DFT results

r²SCAN+rVV10 predicts that Bi2Sn3Te6 in R-3m, No. 166 has a density of 7.00 g/cm3, an energy above the lowest-energy combination of other phases of 3 meV atom⁻¹ and a cohesive energy (E_coh) of 3.05 eV per atom. RPBE gives La2AlGe2 (20-1) in C2/c, No. 15 (remark: on (20−1), next to Al and La) a RPBE activation energy for N2* dissociation of 0.87 eV, a RPBE energy barrier for dissociative chemisorption of N2(g) of 0.51 eV and a RPBE energy of the N2 dissociation transition state relative to the gas-phase molecule and clean surface of 0.46 eV. derived from HSE06, and from the study of self-trapping (r²SCAN, with the carrier's self-interaction removed), with any spin-orbit correction predicts that Zn4Ta2O9 in P-3c1 has a computed Eg (incl. any SOC shift) − STH level depth of 3.88 eV. DFT (r2SCAN) gives HfMoAl (011) in Amm2, No. 38 a surface energy per unit area of 2.31 J m⁻². G₀W₀@r²SCAN (with r²SCAN's spin-orbit coupling added) gives NaBiTi2O6 in R3, No. 146 a computed minimum direct band gap (G0W0+SOC) of 4.09 eV and a computed difference between the direct and fundamental band gaps (G0W0+SOC) of 0.07 eV. DFT (r2SCAN) gives SmPtSi (112) in I41md, No. 109 a surface energy per unit area of 1.27 J m⁻². r²SCAN+rVV10 predicts that GeNbTe6 in C2/m has a density of 6.61 g/cm3, an energy above the lowest-energy combination of other phases of 25 meV atom⁻¹, a cohesive energy (E_coh) of 3.46 eV per atom and a density of states at the Fermi level of 0.43 per eV per atom. DFT (r2SCAN) predicts that Pm2InTe in Fm-3m, No. 225 (remark: 4f levels left out) has a computed bandgap of 0.00 eV. DFT (r2SCAN) predicts that stannite Cu2CdGeSe4 in I-42m, No. 121 has a degree of elongation of the equilibrium particle shape of 1, a flatness of the Wulff polyhedron of 1.521, a Wulff area fraction of the main facet family of 36 %, an average surface energy of the equilibrium crystal shape of 0.43 J m⁻², a formation energy of a 5-nanometer particle of -0.337 eV per atom and an equilibrium morphology sphericity of 0.92. DFT (r2SCAN) gives BaIn2O4 in Pnma, No. 62 a magnetic moment of 0.00 μB per atom. r²SCAN+U predicts that Co3Fe4(PO4)6 in P-1, No. 2 has a largest local moment of 3.97 μB, a μ_0M_s of 0.00 T and an energetic preference for ferromagnetism over the lowest-lying alternative ordering of -15 meV per magnetic atom. r²SCAN+rVV10 predicts that Mg2HgCdSe4 in I-42m, No. 121 has a formation energy from the elements of -0.96 eV per atom. hybrid DFT (HSE06) predicts that Ca2Ge7O16 in P-4b2 has a formation energy from the elements of -2.00 eV per atom. r²SCAN+rVV10 predicts that the (021) surface of Bi7RhBr8 in P21/c has a surface energy per unit area of 0.17 J m⁻². DFT (r2SCAN) gives Cu15Si4 (100) in I-43d, No. 220 a workfunction of 4.65 eV. DFT (r2SCAN) gives Ba4As3 (100) in I-43d, No. 220 (remark: on (100), nearest to As and Ba) an Ea(H2* dissociation, r2SCAN) of 0.15 eV, a r2SCAN activation energy for H2 dissociation from the gas phase of 0.049 eV, an adsorption energy ΔE_ads of H2 dissociated into neighboring fragments, calculated with r2SCAN of -0.22 eV and a r²SCAN transition state energy for dissociative chemisorption of H2 of 0.05 eV. r²SCAN+rVV10 gives InSb2Te (210) in P4/mmm, No. 123 a surface energy per unit area of 0.46 J m⁻². r²SCAN+rVV10 predicts that Bi8ReAs7S24 in P1 has a largest local moment of 1.04 μB, a μ_0M_s of 0.00 T and an energetic preference for ferromagnetism over the lowest-lying alternative ordering of -3 meV per magnetic atom. DFT (r2SCAN) predicts that C at an interstitial site in AlTaO4 in C2/m, No. 12 has a net spin moment change of the simulation cell after inserting one carbon atom of 0.00 μB. r²SCAN, against HSE06's band edges gives Pd on Ag's site in Ag2CdSiTeS3 in Cm a position of the defect's donor level below E_CBM of 1.18 eV, a distance of the deepest charge transition level from the closer band edge of 0.45 eV and an EA − EV of the dopant of 1.05 eV. DFT (r2SCAN) predicts that DyMg2In3 in Cmmm, No. 65 has a density of 6.58 g/cm3, an energy above the lowest-energy combination of other phases of 15 meV atom⁻¹ and a density of states at the Fermi level of 0.37 per eV per atom. r²SCAN+U gives Ba7U7O24 in P1 (remark: the crystal is unstable) a decomposition energy per O2 released of 7.67 eV per molecule. r²SCAN+rVV10 predicts that MgCd4S5 in I-4, No. 82 has a magnetic moment of 0.00 μB per atom. HSE06 without dispersion (on r²SCAN+rVV10's structures) predicts that HfSe3 in P21/m, No. 11 (scheme: MBD-FI, parts: layers) has a HSE06 exfoliation energy without dispersion correction of -1.5 meV/Å². r²SCAN+rVV10 predicts that AgZn2BO4 (010) in Pmn21, No. 31 has an IP of 5.64 eV. the study of a defect (r²SCAN+rVV10, against HSE06's band edges) predicts that H at an interstitial site in K2PtC2 in P-3m1, No. 164 has a ΔEf of the defect at midgap under optimal growth conditions for its formation of 1.35 eV. DFT (r2SCAN) predicts that Sr8PbY3Cu8Nb4O32 in Immm, No. 71 has a computed bandgap of 0.00 eV. DFT (r2SCAN) predicts that LiRh2Si2 (100) in P4/mbm, No. 127 has a workfunction of 3.61 eV. r²SCAN+rVV10 gives the neutral N vacancy in alpha-Mg3N2 (remark: unsure) a ΔM_tot per vacancy of 0.00 μB. a hydrogen-like model (on r²SCAN's band mass) gives Li at an interstitial site in diamond-cubic Ge in Fd-3m, No. 227 (remark: a hydrogen-like estimate) a position of the defect's donor level below E_CBM of 0.01 eV and a distance of the deepest charge transition level from the closer band edge of 0.01 eV. the study of a defect in HSE06 (with r²SCAN's lattice and size correction) gives interstitial Li in scheelite-type ScVO4 in I41/a a HSE06 donor ionization energy of 1.36 eV and a deepest defect transition level measured from the nearer of the VBM and CBM (HSE06) of 1.36 eV. hybrid DFT (HSE06) gives BaBi2O4 in C2/m, No. 12 a computed smallest valence-to-conduction band separation at the same k-point of 3.91 eV and a computed fundamental gap including spin–orbit effects of 3.78 eV.